DFT results

tetragonal Fe3ErN4 (I-42m) by DFT (r2SCAN) (remark: 4f moments left out) => net moment 0.15 μB per atom
Ti2CrSn4 (Pbcm) by DFT (r2SCAN) => net moment 0.00 μB per atom
orthorhombic Pt2HfMgSb2 (Pmn21) by r²SCAN+rVV10 => net moment 0.00 μB per atom
orthorhombic Al8FeMn2 (Cmcm) by DFT (r2SCAN) => net moment 0.21 μB per atom
monoclinic ScSbF6 (Pc) by r²SCAN+rVV10 => net moment 0.00 μB per atom
rhombohedral ReYNSeF2 (R-3m) by r²SCAN+rVV10 => net moment 0.00 μB per atom
orthorhombic FeBaSi4O10 (P21212) by r²SCAN+U (remark: the magnetic order is undecided) => net moment 0.25 μB per atom
trigonal AlPt3O2 (P-3m1) by DFT (r2SCAN) (remark: the magnetic order is undecided) => net moment 0.07 μB per atom
triclinic Nb2CaS6 (P1) by DFT (r2SCAN) => net moment 0.00 μB per atom
orthorhombic silver indium disulfide (AgInS2) (Pna21) by hybrid DFT (HSE06) => net moment 0.00 μB per atom
trigonal ZrSi2S6 (P-3m1) by r²SCAN+rVV10 => net moment 0.00 μB per atom
CsTlGe2Te3 (P213) by r²SCANh => net moment 0.00 μB per atom
orthorhombic Mo2TiN4 (Pnnm) by BEEF-vdW => net moment 0.00 μB per atom
orthorhombic rubidium fluoroborate (RbBF4) (Pnma) by DFT (r2SCAN) => net moment 0.00 μB per atom
rhombohedral KSb5O12 (R3m) by DFT (r2SCAN) => net moment 0.00 μB per atom
monoclinic IrCd3O6 (P2/c) by DFT (r2SCAN) => net moment 0.00 μB per atom
orthorhombic SnIn2Pd2Co4Sc3 (Immm) by DFT (r2SCAN) => net moment 0.00 μB per atom
rhombohedral Co15P49 (R-3) by DFT (r2SCAN) => net moment 0.00 μB per atom
tetragonal Au2MgS2 (I4/mmm) by r²SCAN+rVV10 => net moment 0.00 μB per atom
tetragonal ordered Cd0.5Zn0.5SnSb2 (I-4m2) by r²SCAN+rVV10 => net moment 0.00 μB per atom
rhombohedral Ga20Sr7O34Cl6 (R-3) by DFT (r2SCAN) => net moment 0.00 μB per atom
Pd6C (C2/m) by DFT (r2SCAN) => net moment 0.00 μB per atom
monoclinic SbAsS3 (P21/c) by r²SCAN+rVV10 => net moment 0.00 μB per atom
triclinic NiLu2O4 (P-1) by r²SCAN+U (remark: the magnetic order is undecided) => net moment 0.10 μB per atom